Q: What does evGW0 from r²SCAN give for SrGa₄O₇ in C2/c?
A: The minimum direct band gap (evGW0) is 5.54 eV.

Task: estimate the DFT (PBEsol) result for WC-type TaN.
Answer: heat of formation -1.34 eV atom⁻¹
In experiments on TaN (hexagonal), the formation enthalpy is -251 kJ/mol, or -1.3 eV/atom (298 K).

Task: estimate the r2SCAN meta-GGA result for Y₄AsS₃ in I4/mmm.
Answer: bulk elastic modulus 94 GPa

Task: estimate the r²SCANh result for Ga24Al7BN32 in P1.
Answer: mean atomic volume 10.9 Å3/atom

Task: estimate the r2SCAN meta-GGA result for the (11-23) surface of MgScAlO4 in R3m.
Answer: surface energy 1.69 J m-2

Task: estimate the r2SCAN meta-GGA result for BiZrO4 in P2/c.
Answer: shear modulus of elasticity 54 GPa and E 144 GPa

Q: What does r2SCAN meta-GGA give for a dilute In solute in Ir3B2 in Fdd2?
A: The solution enthalpy ΔH_sol of indium is 0.26 eV, the heat of solution of indium at its solubility limit is 0.83 eV and the misfit volume of In is 4.8 Å3.

Task: estimate the r²SCAN+rVV10 result for HgSnSbP in Cc.
Answer: density 6.68 g/cc, decomposition energy (negative if stable) 66 meV/atom, atomization energy per atom 2.60 eV atom⁻¹ and DOS(EF) 0.00 per eV per atom

Task: estimate the HSE06 hybrid DFT result for CdSc2Se4 in Fd-3m.
Answer: calculated direct band gap 1.36 eV and calculated electronic band gap Eg with SOC included 1.20 eV

Q: What does r²SCAN+U, scaled to measurement give for MgSnF₆ in R3̄?
A: The Mn²⁺ emission energy (r2SCAN+U) is 2.19 eV.

Task: estimate the r2SCAN meta-GGA result for ScZr₁₆Si₇ in I422.
Answer: mean atomic volume 19.9 Å3/atom

Task: estimate the r²SCAN+rVV10 result for MnNi₃Ge₂ in P2₁/m.
Answer: density 8.40 g/cc, decomposition energy (negative if stable) 28 meV/atom, atomization energy per atom 4.68 eV atom⁻¹ and DOS(EF) 0.50 per eV per atom